First-principles data

r2SCAN with HSE06 band edges predicts that an interstitial K atom in InAl7N8 (Cm) (ordered alloy phase, element-referenced potassium chemical potential: -1.32 eV) (remark: a lower state may be missing; not converged with the cell's size; not checked against measurements) has an E_form at the VBM (q = -1) of 15.75 eV.

r2SCAN with HSE06 band edges predicts that Zn on the Al site in InAl3P4 (P-43m) (atomically ordered alloy, growth limit most favourable to defect formation, zinc and aluminum chemical potentials of -0.2 and -1.1 eV, respectively, measured from the elements) (remark: not checked against measurements) has an E_form at the VBM (q = +1) of 0.97 eV, an E_form at the VBM (q = 0) of 1.15 eV, an E_form at the VBM (q = -1) of 1.36 eV and an E_form (E_F at midgap) of 0.16 eV.

r2SCAN+rVV10 with HSE06 band edges gives Bi on the Sb site in Al2SbAs (P-4m2) (atomically ordered alloy, growth limit most favourable to defect formation, bismuth and antimony chemical potentials of 0 and -0.48 eV, respectively, measured from the elements) (remark: the defect may not keep this charge in a larger cell; not checked against measurements) an E_form at the VBM (q = +2) of 0.86 eV and an E_form at the VBM (q = +1) of 0.30 eV.